DFT results

DFT (r2SCAN) predicts that grain-boundary C in bcc W, S3 (112)[1-10] symmetric tilt boundary (most stable interstitial site, solute coverage of 1 atom per 0.74 nm²) (remark: this method missed its lab check) has a segregation energy with respect to the interstitial solute in bulk W (negative if bound) of -1.70 eV.